Simulation summary

* Ga$_2$AlP$_3$ (I$\bar{4}$m2), +2% biaxial strain parallel to (001): PBEsol+D3(BJ)+SOC calculated band-gap energy 1.3 eV